Computed values

monoclinic Ra3SrN2F2 (#8) by r²SCAN → calculated dE_g/d ln V -4.13 eV, dE_g/dP 88.6 meV per GPa, calculated volume deformation potential of the minimum direct band gap -3.99 eV